Compound	Symmetry	System	Functional	Remark	Result
Na3VBr6	C2	neutral Na vacancy (site 2 of 3), 30-atom cell	DFT (r2SCAN)	-	mean radial displacement of the defect's first coordination shell (positive outward) 0.028 Å; maximum displacement of a host atom from its unrelaxed position 0.081 Å
Sc4InC2S	P-6m2, No. 187	neutral S on the In site (SIn), 32-atom cell, μi = μi(pure element)	hybrid DFT (HSE06)	doubtful: it includes the strain energy of another functional's geometry	ΔEf -0.87 eV
TiAgZnIn	P4mm, No. 99	-	HSEsol	-	DOS within ~0.2 eV of EF 0.407 states/eV per atom; average electron speed at the Fermi level 5.106 10⁵ m/s
Mn2ZnC (11-20) surface	R-3m, No. 166	film thickness 8.4 Å	hybrid DFT (HSE06)	doubtful	WF 4.09 eV
Pd2NiGe4 (11-20) surface	R-3m, No. 166	film thickness 9.6 Å	DFT (r2SCAN)	-	surface energy σ 1.00 J m-2
Sr2CaCu2	P4/mbm	neutral B interstitial, 30-atom cell	DFT (r2SCAN)	-	maximum displacement of a host atom from its unrelaxed position 0.483 Å
PtAgBi6	R-3, No. 148	-	PET-MAD-S 1.6 (machine-learned potential)	doubtful: it relaxed to a cell whose proportions differ from the given one's by over 8%	C44 19.17 GPa; Poisson's ratio from the Hill-averaged bulk and shear moduli 0.391; speed of sound (longitudinal, polycrystalline) 2.456 km/s; polycrystalline shear wave velocity 1.038 km/s; θD from the mean sound velocity 113.2 K
MnAl2Ge	-	(001) slab, approximately 8 Å thick, indexed in the ordered unit cell, with Ga on the outermost Al sites	hybrid DFT (HSE06)	-	computed energy band gap 0.00 eV